First-principles data

- ordered Ga0.5Al0.5BN2 [Cm], (100) in-plane biaxial strain of -0.8%: DFT-PBEsol E(ε) − E(0) 2.192 meV atom⁻¹, direction-averaged in-plane stress σ_ip (positive for tension) -4.917 GPa
- Ba4Hg2BiAsSb2 [Pm]: PET-OMAD-S (machine-learned potential) volume per atom 35.5 Å3/atom
- Ti3TaIn2 [P4/mmm], under an applied pressure of 10 GPa: DFT-HSE06 computed band gap 0.00 eV
- SbInO3 [Pnma]: DFT-HSE06 hole effective mass m_h* harmonically averaged over directions 2.230 m_e
- Au3In [P63/mmc]: DFT (LDA) computed band gap 0.00 eV
- ordered Ga0.75Al0.25P0.5Sb0.5 [Cmm2], uniaxial strain ∥ [001]: +4.5%: rVV10+SOC volume per atom 26.0 Å3/atom
- AlIn2N3 [Imm2]: evGW@r²SCAN computed direct band gap 1.617 eV
- ZrNiCuAl [P-3m1]: DFT-r2SCAN density of electronic states g(E) within roughly 0.2 eV on either side of the Fermi level 0.478 states/eV per atom
- Tl4O4ClFI2 [Fmm2]: vdW-DF2 density of electronic states g(E) within roughly 0.4 eV on either side of the Fermi level 0.252 states/eV per atom, alloy formation enthalpy from the Pmm2 parent compounds Tl2O2ClI and Tl2O2FI 6.376 meV atom⁻¹
- HfZr2Ru3 [P4/mmm]: MS2 computed band gap 0.00 eV
- Au3Zn2Al [Cmmm], at 7.5 GPa: DFT-PBEsol (remark: without LO-TO splitting) highest Γ-point phonon frequency 282 cm^-1
- SnCdTe2 [P3m1], (0001) in-plane biaxial strain of +3%: rVV10 volume per atom 39.0 Å3/atom